dinickel boride (Ni2B) in I4/mcm, Al substituting for B (Al_B), 6.25% Al doping by optB88-vdW => density of states within about 0.4 eV of the Fermi level 0.662 states/eV per atom
Ti3CuZn2 in P4/mmm, (110) surface, 7.8 Å film by N12 => density of states within about 0.2 eV of the Fermi level 1.409 states/eV per atom
ThCoSb in F-43m, Ni substituting for Co, 1 in 8 by r2SCAN+rVV10 => substitution energy -0.21 eV
La2ScPdO6 in C2/m, neutral H interstitial (H_i), 30 atoms per supercell by vdW-DF2 (remark: doubtful: the average over energy may be far from the value at the Fermi level itself, and can even change the other way) => density of states within about 0.4 eV of the Fermi level 0.170 states/eV per atom
MnRuNiGa in F-43m by mBEEF => density of states within about 0.2 eV of the Fermi level 0.403 states/eV per atom, mean Fermi velocity 2.506 10⁵ m/s, spin polarisation near the Fermi level 64.42 %, largest spin moment on one atom 3.568 μB
Ag2Te3(010) slab in Immm, d_slab = 13.0 Å by PBEsol (remark: doubtful) => work function 3.92 eV
D019 TiCo3(0001) slab in P6_3/mmc, d_slab = 8.2 Å by MACE-MPA-0 (machine-learned potential) => surface energy 2.04 J/m2
La2Pt3AgSn4 in P-4m2 by HSE06 => density of states within about 0.4 eV of the Fermi level 0.353 states/eV per atom
TaNb2Ru5 in Pbam, (100) surface, 8.1 Å film by PBEsol => density of states within about 0.2 eV of the Fermi level 0.880 states/eV per atom
BaLaPd2As2 in P-3m1, neutral Pd vacancy, 24-atom cell by r2SCAN => density of states within about 0.4 eV of the Fermi level 0.326 states/eV per atom
α-PbO in P4/nmm, Y substituting for Pb, 1 in 16 by rVV10 (remark: doubtful: the moment doesn't fit the electron count, so bands are partly filled on this k-mesh) => net spin moment of the cell 0.852 μB, largest spin moment on one atom 0.050 μB
CsRbPdSe2 in Imm2, (100) surface, 7.6 Å film by PBEsol => electron affinity 2.37 eV
Mg4ZnSTeSe3 in P1 by LDA (remark: doubtful: it includes the strain energy of another functional's geometry) => energy of mixing from Mg4ZnSSe4 and Mg4ZnSTe4 in the P1 structure 12.42 meV/atom
Ca2Rh2Sb in C2/c by PET-OMat-S (machine-learned potential) => bulk modulus 70 GPa
B3N2As in P3m1, neutral B-on-As antisite (B_As) (site 1 of 2), 48 atoms per supercell by PBEsol => density of states within about 0.4 eV of the Fermi level 0.093 states/eV per atom
Sn2NiF6(10-10) slab in P-3, d_slab = 15.2 Å by HSE06 => calculated band gap 4.42 eV